When interstitial H at the interface between SiO2 and Si0.75Ge0.25(001) strained to the Si lattice (site in a-SiO2 at 5.4 Å from interface no. 1, bound to 1 O in the +1 state and to 1 Si in the -1 state) is calculated with r2SCAN (remark: one site in one model; shallow levels aren't counted; its depth differs with its charge), the preferred charge state in the p-type limit (Fermi level at the Si0.75Ge0.25 VBM) is 1 e and the thermodynamically stable charge state at EF = E_CBM in Si0.75Ge0.25 is -1 e.
When a Si dangling bond (backed by two Ge and one Si) with Al in place of the Si near the interface of HfO2/SiO2 on Si0.75Ge0.25(001) strained to Si (0.6 Å deep in Si0.75Ge0.25 from interface 4, the bottom (001) face of Si0.75Ge0.25 in contact with SiO2) is calculated with TASK (remark: one site in one model; shallow levels aren't counted; the defect moves or rebonds away from this site), the preferred charge state in the p-type limit (Fermi level at the Si0.75Ge0.25 VBM) is 0.00 e and the thermodynamically stable charge state at EF = E_CBM in Si0.75Ge0.25 is -2 e.
We ran HISS on a Si vacancy near the interface of pseudomorphic Si0.75Ge0.25 on Si(001) (7.5 Å into the Si from interface 1, at a site bonded to 4 Si) (remark: one site in one model; shallow levels aren't counted) and found that its preferred charge state in the p-type limit (Fermi level at the Si0.75Ge0.25 VBM) is 1 e and its thermodynamically stable charge state at EF = E_CBM in Si0.75Ge0.25 is -2 e.